Simulation summary

When rutile-structured TiO2 with Ti-site co-substitution of 1 Al and 1 Ta per 8-f.u. supercell (lowest arrangement found, (001) film at 0% biaxial strain, space group Cm, the ideal rutile cell's axes a ≤ b) is calculated with r2SCAN+rVV10 (remark: this method missed its lab check; the cell is polar, so this may be a frozen ferroelectric's response; r2SCAN+rVV10 missed a lab check of how strain shifts anatase's soft mode; undoped rutile TiO2 comes out much too soft), the soft-mode frequency along a is 116 cm-1, the soft-mode frequency along b is 116 cm-1, the soft-mode frequency along c is 116 cm-1, the soft-mode share of the ionic permittivity along a is 0.20, the soft-mode share of the ionic permittivity along b is 0.20 and the soft-mode share of the ionic permittivity along c is 0.12.
When the initial uptake of bis(cyclopentadienyl)dimethylhafnium with no inhibitor on bare Cu(111) versus amorphous HfO2 with 6.7 OH per nm² (precursor at 10 Pa) is calculated with transition-state theory on rev-vdW-DF2//r2SCAN+rVV10 (no better than guessing on published processes) (remark: this method missed its lab check on sticking probabilities; first steps on ideal surfaces, not a film's selectivity; one patch of a glass that a learned potential made; the limits are for a further step that takes 1 s or no time; this approach missed its lab check on selectivity; uptake on Cu(111) may be too high), the lower limit of log10 of the uptake rate on Cu(111) over that on HfO2 (150 °C) is -9.2, the lower limit of log10 of the uptake rate on Cu(111) over that on HfO2 (250 °C) is -7.5, the lower limit of log10 of the uptake rate on Cu(111) over that on HfO2 (350 °C) is -6.2, the upper limit of log10 of the uptake rate on Cu(111) over that on HfO2 (150 °C) is -3.5, the upper limit of log10 of the uptake rate on Cu(111) over that on HfO2 (250 °C) is -2.7 and the upper limit of log10 of the uptake rate on Cu(111) over that on HfO2 (350 °C) is -2.1.
When oxygen-vacancy–sulfur complex near the interface of an amorphous HfO2 film on amorphous InGa3Zn2O8 (0.7 Å into the amorphous InGa3Zn2O8 from interface 1) is calculated with TASK (remark: one site in one model; a metastable level in HSE06; the glass itself may hold the carrier; includes a wider rearrangement of the stack; the same calculation in HSE06 missed its lab check), the transition level above valence band of amorphous InGa3Zn2O8 (+2/+1) is 2.70 eV and the transition level above valence band of amorphous InGa3Zn2O8 (+1/0) is 0.69 eV.
When substitutional fluorine on the oxygen site (FO) in rhombohedral perovskite LaAlO3 (charge +1, atom: O with 2 Al at 1.82 to 1.89 Å and 4 La at 2.53 to 2.88 Å, 3.8 Å from the defect) is calculated with PBEsol ΔSCF on r2SCAN geometries (remark: such values missed their lab check), the core-level O 1s binding-energy shift (relative to the perfect crystal) is 0.32 eV.
When atomic fluorine adsorbed on the (111) surface of Cu (Fm-3m, #225) (unreconstructed, with the A step (close-packed, with a square microfacet), on the vicinal (557) surface with terraces 12.4 Å wide, one F per 7.6 Å of step, with F in the terrace's middle, in an hcp hollow, bonded to 3 Cu of the terrace) is calculated with PBEsol (remark: not checked against measurements), the energy relative to its best terrace site is 0.05 eV.
We ran PBEsol on the band of the bend of OH bonded to two Hf (the 2nd highest in wavenumber of 4 such; one mode per cell) at the reacting site after the step O-H* + SiMe3(NMe2) → O-SiMe3* + HNMe2 on hydroxylated monoclinic HfO2(-111), with 2.3 terminal OH and 2.3 bridging OH per nm² (1.3 nm² cell) (remark: such values missed their lab check in r2SCAN+rVV10; the product may have lower forms) and found that its harmonic wavenumber is 947 cm-1.
When a gain peak (mostly the Si-H stretch of SiH bonded to Ge and two Si) in the infrared difference spectrum (after less before, reacting groups only, field normal to the surface, 20 cm-1 line width) of the step SiH2Cl2(g) → SiHCl2* + H* (at the two atoms of one dimer (bare Si and bare Si)) on clean Si0.75Ge0.25(001)-2×1 (2.4 nm² cell) is calculated with r2SCAN+rVV10 (remark: the product may have lower forms), the harmonic wavenumber is 2162 cm-1.
When the gas-phase reaction TiCp(NMe2)3 + SiH4 → TiCpH(NMe2)2 + SiH3(NMe2) is calculated with transition-state theory on PBE0-D3(BJ) (remark: not checked against measurements; a lower saddle may have been missed), the log10 of the rate per molecule in s⁻¹ under 100 Pa of the co-reactant (200 °C) is -7.7, the log10 of the rate per molecule in s⁻¹ under 100 Pa of the co-reactant (300 °C) is -6.1 and the log10 of the rate per molecule in s⁻¹ under 100 Pa of the co-reactant (400 °C) is -5.0.
We ran r2SCAN+rVV10 on the reaction Si-C + H2O → Si-OH + H-C of one molecule with one Si-C bond in a-SiOC (9 at.% C, H-free, Si42C10O64 supercell) (at one 1.87 Å bond picked as typical, with the attacked Si bonded to 2 O and 2 C, and the leaving C to 4 Si at angles of 101°, 105° and 127° to the bond, with the molecule beside it, before it reacts) (remark: the glass is a bond-switching model) and found that its Bader charge of the attacked Si is 3.01 e, its Bader charge of the leaving C is -2.78 e, its Bader charge of the molecule's O is -1.30 e and its Bader charge of the transferred H is 0.64 e.
We ran HSE06 on r2SCAN geometries on an O atom (bonded to 2 In and 1 Zn; 2.83 Å from the defect) at an O vacancy holding one H (charge +1; as H on metal; the missing O was bonded to 2 In and 1 Zn; nearest metals Zn at 1.8 Å, In at 2.0 Å, In at 2.3 Å, In at 3.3 Å and Zn at 3.5 Å) in amorphous InGaZnO_x (In/Ga/Zn molar ratio 2/1/3) (remark: such values missed their lab check; a learned potential made the glass) and found that its quadrupole coupling C_Q of ¹⁷O is 5.63 MHz.
When a free-standing (110) slab, 1.77 nm thick, of Ir (Fm-3m, #225) (13 atomic layers, 300 K, current along [001]) is calculated with r2SCAN (remark: not checked against measurements), the ballistic conductance per width is 27.2 G₀/nm, the ballistic conductance per cross-sectional area is 1.19 ×10¹⁵ S/m², the ratio to the bulk's ballistic conductance per area is 0.589 and the ratio to the bulk's conductivity (at the same constant relaxation time) is 0.347.
When Si on As's site next to Si on Ga's site in zinc-blende GaAs (F-43m) (charge 0, C3v symmetry, local vibrational mode: the 3rd highest of 4, 2-fold degenerate) is calculated with r2SCAN, the harmonic wavenumber is 357 cm-1, the harmonic wavenumber (64-site cell, one k-point) is 358 cm-1 and the harmonic wavenumber (³⁰Si in place of ²⁸Si at both of the defect's Si) is 347 cm-1.